Computed values

rhombohedral La$_8$Bi$_3$Te$_4$Se (R$\bar{3}$m), sulfur atom occupying a tellurium lattice site (S$_{\mathrm{Te}}$) (site 2 of 2), sublattice concentration 1/8 by r²SCAN => density of states within about 0.4 eV of the Fermi level 0.529 states/eV per atom
tetragonal La$_2$ZnIn (P4/mmm) by HSE12 => theoretical band gap 0.0 eV
orthorhombic rubidium triiodide (Pnma), sodium atom occupying a rubidium lattice site (Na$_{\mathrm{Rb}}$), sublattice concentration 1/8 by HSE06 => theoretical widest gap near the Fermi level 2.681 eV, theoretical gap between filled and empty levels 2.681 eV
HfTaB4 (P6/mmm), (11-20) surface, 4.7 Å film by HSE06 (remark: doubtful: it includes the strain energy of another functional's geometry) => surface energy 3.3 J/m²
Ba2SrAg (R3m), neutral Ba vacancy (3-fold site), 28-atom cell by HSEsol => density of states within about 0.4 eV of the Fermi level 1.018 states/eV per atom
orthorhombic potassium monophosphide (P2$_1$2$_1$2$_1$), tellurium atom occupying a phosphorus lattice site (Te$_{\mathrm{P}}$) (6-fold site), sublattice concentration 1/16 by AM05 => net spin moment of the cell 1 μB, largest spin moment on one atom 0.404 μB
tetragonal SrAu$_2$ZnGa (I$\bar{4}$m2), neutral gallium-on-gold antisite defect (Ga$_{\mathrm{Au}}$), 25-atom simulation cell, with respect to the elemental phases by vdW-DF-C09 (remark: doubtful: it includes the strain energy of another functional's geometry) => formation energy 0.0 eV
ZrTiPd2, (110) film, about 13 Å thick (on the ordered crystal's own axes), with Ni for the outermost Pd by vdW-DF-cx => density of states within about 0.2 eV of the Fermi level 0.988 states/eV per atom
monoclinic SnPt$_3$Se$_8$ (C2/m), gallium atom occupying a platinum lattice site (Ga$_{\mathrm{Pt}}$) (site 1 of 2), sublattice concentration 1/6 by HSE06+D3(BJ) (remark: doubtful: it includes the strain energy of another functional's geometry) => substitution energy -0.1 eV
tetragonal MgY$_4$Ag$_5$ (P4/mmm), neutral silver-site vacancy (V$_{\mathrm{Ag}}$) (site 1 of 3), 40-atom simulation cell, with respect to the elemental phases by r²SCAN+D3(BJ)-ATM => formation energy 1.5 eV
monoclinic La$_3$NTeSe (P2$_1$/m) by SCAN+rVV10 => density of states within about 0.4 eV of the Fermi level 0.444 states/eV per atom
cubic Hf$_4$Ru$_7$Si$_6$ (Im$\bar{3}$m), neutral hafnium-site vacancy (V$_{\mathrm{Hf}}$), 34-atom host supercell by optB86b-vdW => density of states within about 0.4 eV of the Fermi level 0.716 states/eV per atom
tetragonal Hf$_5$NbFe$_4$ (110) (P4/mmm), 4.4-Å-thick slab by HSE06 => theoretical band gap 0.0 eV
Sn4Ga2Mn6Y (P6/mmm, No. 191), substitutional Cd on the Sn site (8-fold site), substituted fraction x = 1/12 by r²SCAN => density of states within about 0.4 eV of the Fermi level 0.642 states/eV per atom, spin polarisation near the Fermi level -36.92 %, net spin moment of the cell 46.39 μB, largest spin moment on one atom 2.932 μB
tetragonal Nb$_8$Au (I4/mmm) by r²SCAN => volume 18 Å³ per atom
full-Heusler TiRu$_2$Si by PBEsol => shear modulus (Hill average) 141.4 GPa, Young's modulus (Hill average) 360.5 GPa, elastic constant C11 489.9 GPa, elastic constant C12 155.2 GPa, elastic constant C44 126.2 GPa, Poisson's ratio (Hill average) 0.275
tetragonal ScNbPd$_{14}$ (P4/mmm), lithium atom occupying a palladium lattice site (Li$_{\mathrm{Pd}}$) (site 2 of 5), sublattice concentration 1/28 by PET-OMat-S (machine-learned potential) => substitution energy -1.3 eV
ThFe2Ge2 (I4/mmm), (101) surface, 3.8 Å film by PBEsol => magnetic moment 0.2 μB per atom
YZn$_2$Ga, (10$\bar{1}$0) slab, thickness: approx. 7 Å, indexing: ordered cell, substitution: Gd for outermost Y by r²SCAN => theoretical band gap 0.0 eV
rhombohedral ScGeBiTe$_4$ (R3m) by HSE06 (remark: doubtful: it includes the strain energy of another functional's geometry) => formation energy -0.6 eV per atom
rhombohedral NbNi$_3$ (0001) (R$\bar{3}$m), 19.2-Å-thick slab by HSE12 => theoretical band gap 0.0 eV
Sc4SeS2 (R-3m) by PBEsol => density of states within about 0.4 eV of the Fermi level 0.622 states/eV per atom
orthorhombic La$_5$FeAg$_2$ (100) (Pbam), 9.1-Å-thick slab by HSE06 => theoretical band gap 0.0 eV
indium sulfide, 2D sheet by HSE06 => ionization energy 7.5 eV
Nb4SnC2S (P-6m2), (11-20) surface, 4.9 Å film by HSE06 => work function 3.8 eV
orthorhombic YScSb$_2$ (001) (Pmmn), 8.4-Å-thick slab by r²SCAN+rVV10 => surface energy 1.2 J/m²
monoclinic Ca$_5$CoO$_6$ (C2/m), fluorine atom occupying an oxygen lattice site (F$_{\mathrm{O}}$) (site 2 of 2), sublattice concentration 1/18 by PBEsol => net spin moment of the cell 8 μB, largest spin moment on one atom 2.391 μB
rh-indium oxide, lithium atom occupying an indium lattice site (Li$_{\mathrm{In}}$), x_Li = 6.25% by PBEsol => net spin moment of the cell 2 μB, largest spin moment on one atom 0.183 μB
CdCoC2O6 (R-3), Cl substituting for O, 1 in 24 by HSE06 (remark: doubtful) => theoretical widest gap near the Fermi level 1.708 eV
rhombohedral HfZr$_2$N (R$\bar{3}$m) by HLE17 => theoretical band gap 0.0 eV
orthorhombic PtSi (Pnma), Al substituting for Pt, 1 in 16 by LDA (remark: doubtful: it includes the strain energy of another functional's geometry) => substitution energy 2.0 eV
tetragonal MnFeNi$_6$ (P4/mmm), neutral nickel-site vacancy (V$_{\mathrm{Ni}}$) (next to 4 Fe and 8 Ni), 32-atom host supercell by PBEsol => density of states within about 0.4 eV of the Fermi level 0.907 states/eV per atom, spin polarisation near the Fermi level -12.89 %, net spin moment of the cell 38.2 μB, largest spin moment on one atom 3.210 μB